Calculated properties

DFT-r2SCAN predicts that a Ga atom (bonded to 4 O; 3.23 Å from the defect) at interstitial H (charge -1; as H on metal; nearest metals Zn at 1.7 Å, Ga at 1.7 Å, Zn at 2.7 Å, Ga at 3.2 Å and Ga at 3.2 Å) in InGaZnO4 with an amorphous structure (remark: such values missed their lab check; a learned potential made the glass; usually not the lowest form at this charge; the sign means little, as η is near 1) has a quadrupole interaction constant C_Q of the ⁷¹Ga nucleus of 11.0 MHz and an electric-field-gradient (EFG) asymmetry η of 0.96.